Calculated properties

Ge(110), with one H on each top Ge atom, etch step (*Ge)(*GeH)2Ge• + CH2F2(g) → (*Ge)(*GeH)2GeF + CH2F(g) (the dangling bond taking F from CH2F2), 1.36 nm² cell by r2SCAN+rVV10 -> Ge-F distance at the transition state (a bond that the reaction forms) 2.06 Å, fluorine–carbon separation in the transition state for the bond that breaks 1.79 Å, lower bound on the imaginary frequency of the transition state 631 cm-1